Within PBEsol, TiCrN2 (P-6m2) is found to have an E_f of -1.18 eV per atom. Sc4InAlN6 (scandium indium aluminum nitride) (C2/m, no. 12) was studied in PET-OMat-S (machine-learned potential), where its E_f equals -1.41 eV per atom. ordered SrHf0.5Ti0.5O3 (Pmm2, no. 25) was studied in LAK (remark: doubtful: it includes the strain energy of another functional's geometry), where its E_f equals -3.61 eV per atom. Within SevenNet-l3i5 (machine-learned potential), Pt5NiGe2Si2 (Cm) is found to have an E_f of -0.54 eV per atom. Within PET-MAD-S 1.6 (machine-learned potential), TaNb2C3 (tantalum niobium carbide) (P-3m1, no. 164) is found to have an E_f of -0.71 eV per atom. Within LDA, Ge2 Sc2 Te5 (P-3m1, no. 164) (P-3m1 configuration, 14% heteroatomic pairs) (remark: doubtful: it includes the strain energy of another functional's geometry) is found to have an E_f of -0.68 eV per atom. HfTi2C3 (C2/m) was studied in SevenNet-l3i5 (machine-learned potential), where its E_f equals -0.90 eV per atom. SnCdO2 (P4mm) was studied in PBE+D3(BJ), where its E_f equals -1.01 eV per atom.